formula & case & method & remark & result \\
\hline
N_O in amorphous In-Zn oxide (In:Zn = 2:1) & O site originally coordinated by three In at 2.04, 2.05 and 2.11 Å, Fermi level at the CBM, relative to ½N$_2$ and ½O$_2$ & HISS & a learned potential made the glass; not checked against measurements, and a related check on crystals missed; one site in one model & formation energy (charge -1) 4.04 eV \\
amorphous phase of In-Ga-Zn-O with 5:1:6 cation stoichiometry & Zn atom (bonded to 5 O; to 4 O without the defect; 3.39 Å from the defect) at interstitial H (charge +1; as a hydroxyl; nearest metals Zn at 2.5 Å, In at 2.6 Å, In at 2.7 Å, In at 3.1 Å and Ga at 3.2 Å) & HSE06 on r2SCAN geometries & such values missed their lab check; a learned potential made the glass & quadrupole coupling C_Q of ⁶⁷Zn 13.7 MHz \\
clean (110) facet of Mo & reaction MoO2Cl2 → MoO2Cl* + Cl* at a full inhibitor layer of butylamine (bound by BuNH2 → C4H10N* + ½ H2; 5.9 per nm²), 1.54 nm² supercell, gas pressure 10 Pa & transition-state theory on optB88-vdW//r2SCAN+rVV10 & not checked against measurements; from a constrained structure, not a true saddle; the adsorbed precursor is ionized, so this holds only at about one per cell; the inhibitors move aside, over an unknown barrier; the rate leaves out the wait in a deeper state, so may be far too fast; the top may be a constrained point on the way into the layer; with estimated vibrations & Arrhenius activation energy of the reaction from the adsorbed state (400 °C) 2.32 eV; log10 of the rate constant of the reaction from the adsorbed state in s⁻¹ (400 °C) -5.2 \\
tetragonal (P42/nmc) ZrO2 with Sr on 6.25% of the cation sites and compensating vacancies on 3.12% of the O sites & clamped to the polar phase's (111) plane at 0% biaxial strain, in its own lowest orientation, one quasi-random Zr30Sr2O62 cell & r2SCAN+rVV10 & - & volume per cation site 34.05 Å³; mean in-plane stress (positive if tensile) 0.6 GPa \\
the gas-phase dissociative ionization e⁻ + SbH2(vinyl) → SbH(vinyl)⁺ + H + 2 e⁻ & - & B2GP-PLYP-D3(BJ)//ωB97X-D3(BJ) & not checked against measurements & thermochemical threshold energy at 0 K 10.35 eV \\
atomic O adsorbed on fluorinated bixbyite Y2O3(111), with 3.1 bridging F per nm² & coverage 0.52 per nm² & r2SCAN+rVV10 & - & shortest bond from adsorbate O to surface Y 2.30 Å; shortest bond from adsorbate O to surface O 1.50 Å \\
gaseous Si(vinyl)Cl3 & name: trichloro(vinyl)silane & binary-encounter-Bethe (BEB) theory on Hartree-Fock orbitals with an ωB97M-V threshold & not checked against measurements & electron-impact ionization rate coefficient (Maxwellian electrons, kT = 2 eV) 2.1e-16 m³/s; electron-impact ionization rate coefficient (Maxwellian electrons, kT = 3 eV) 2.2e-15 m³/s; electron-impact ionization rate coefficient (Maxwellian electrons, kT = 5 eV) 1.8e-14 m³/s; electron-impact ionization rate coefficient (Maxwellian electrons, kT = 10 eV) 1e-13 m³/s \\
the Σ51 (117)[1-10] symmetric tilt grain boundary in fcc Au & - & r²SCAN & - & shortest Au-Au distance 2.76 Å \\
the reaction Si3H8* → SiH3SiH2* + SiH3* on Si-terminated C54-TiSi2(111) precovered with 8.8 Si per nm² & 1.36 nm² cell & r2SCAN+rVV10//rev-vdW-DF2 & not checked against measurements & reaction energy (each species adsorbed separately) -1.06 eV \\
CH$_3$CH$_2$C on Si-terminated NiSi$_2$(111) & - & rev-vdW-DF2 & - & net Bader charge on the adsorbate -1.36 e; work function change on adsorption (one adsorbate per 1.15 nm²) -0.22 eV; highest harmonic wavenumber of the adsorbate 3002 cm-1 \\
amorphous Si$_3$N$_4$ with 4.3 NH$_2$ and 4.3 NH per 100 Å² of surface & reaction [C2H3O2]* + Hf(OtBu)4 → OtBu* + [C2H3O2]Hf(OtBu)3 (Hf(OtBu)4 = tetrakis(tert-butoxo)hafnium) at a full inhibitor layer of acetic acid (bound by AcOH + NH2* → C2H3O2* + NH3; 4.3 per nm²), cell footprint 1.16 nm² & ωB97M-V//r2SCAN+rVV10 & not checked against measurements; a higher saddle may lie on the way; crowded by its periodic images; from a constrained structure, not a true saddle; its edge-sharing tetrahedra may be unusually reactive; one patch of a glass that a learned potential made; the slab has a lower form & activation barrier (from the adsorbed state) 2.64 eV \\
α-cristobalite SiO2(101) with 4.9 single silanols per nm² & reaction Hf-O-H* + InMe3 → Hf-O-InMe2* + CH4 (next cycle's ligand exchange; following O-H* + HfCl4 → O-HfCl3* + HCl and then O-HfCl3* + H2O → O-HfCl2(OH)* + HCl and then O-HfCl2(OH)* + H2O → O-HfCl(OH)2* + HCl and then O-HfCl(OH)2* + H2O → O-Hf(OH)3* + HCl; the grafted Hf is bonded to one O and one OH of the surface), 1.63 nm² cell & RPBE//r2SCAN+rVV10 & not checked against measurements & adsorption energy before reaction (negative if bound) 0.15 eV; reaction energy (from the separated reactants to the separated products) -0.71 eV; reaction energy (from the separated reactants to the separated products, at the best site found) -1.14 eV; reaction energy (from the separated reactants to the adsorbed products, before desorption) -0.66 eV; desorption energy of the gaseous product -0.06 eV \\